With r2SCAN+rVV10, we obtain for SrCaTeSe in No. 59 a shear modulus of 29 GPa and a tensile modulus of 71 GPa.